formula, space group, case, expt., method, remark, result
Sn₂AsPS₆, R3, -, -, mBEEF, -, harmonic average of the effective mass of holes over crystal directions 0.878 m0
ordered Ba₀.₅Sr₀.₅SnTe₂, P2/m, -, -, DFT (PBEsol), without LO-TO splitting, maximum zone-center phonon frequency (no LO-TO splitting) 129 cm^-1
SrAl₂S₂Se₂, Cccm, -, -, HSE06 hybrid DFT, -, calculated band gap Eg 4.41 eV
C, Fd-3m, +2.4% uniaxial strain along [111], "unstrained C (diamond, Fd-3m): highest zone-centre phonon = 1332 cm⁻¹ (single crystal, T2g, Raman)", DFT (PBEsol), without LO-TO splitting, maximum zone-center phonon frequency (no LO-TO splitting) 1300 cm^-1